Computed values

Sr5Al5Si3H2 (space group R3m)
functional: r2SCAN with the coupling to phonons
r2SCAN Sommerfeld coefficient: 17.92 mJ/(mol K²)

La2ZnO4 (space group I4/mmm), Sr on La's site
functional: the study of a defect (r2SCAN, against HSE06's band edges)
energy of formation of the defect with the Fermi energy at the gap centre, in the growth limit that favours it: 0.20 eV